Calculated properties

| formula | space group | system | functional | result |
|---|---|---|---|---|
| Ag₂Bi₄Te₇ | P2₁/m | no spin | r2SCAN+rVV10 | D_calc 7.93 g cm⁻³; cohesive energy 2.84 eV per atom |
| PtSb₄Si₄Te₁₁ | P1 | - | r2SCAN+rVV10 | modulus of rigidity (G) 13 GPa; E-modulus 34 GPa |
| Ac₂CoN₂ | I4/mmm | - | GGA-PBEsol | volume 18.4 Å³ per atom |
| NiTeO₄ | P2₁/c | - | r2SCAN+U | E_form -1.22 eV per atom |
| FeCuAsI | P4/nmm | - | r2SCAN+rVV10 | E_form -0.01 eV per atom |
| VPd₃S | Cc | double counting: fixed, bands: pbesol, kelvin: 600 | PBEsol+DMFT at 600 K with a fixed double counting, paramagnetic | DMFT bandgap Eg in the PM phase 0.0 eV; max. long-lived local moment mz (DMFT, PM phase) 2.10 Bohr magnetons; largest DMFT instantaneous on-site magnetic moment (z component) 2.65 Bohr magnetons |
| Ru₃P₄ | Pmn2₁ | - | r2SCAN+rVV10 | E_form -0.52 eV per atom |
| Sn₂Sb | R-3m | (0001) surface | r2SCAN+rVV10 | ionization potential 5.00 eV |
| Mn₃ReN₄ | P-43m | - | r²SCAN | E_form -0.42 eV per atom |
| Ag₂GaAlTe₄ | I-4 | - | r²SCAN | calculated band gap 1.16 eV |
| Mn₄Ni₃Al | Imm2 | (101) surface | r²SCAN | surface formation energy 2.03 J/m^2 |
| SrCaSi₂F₁₂ | R-3m | gap: G0W0, wavelength: 157, thickness: 500 | an independent-particle absorption spectrum (r2SCAN, shifted to G0W0's gap) | calculated energy of the absorption threshold above the fundamental gap 0.71 eV; refractive index at 157 nm 1.45; Δn at 157 nm 0.021 |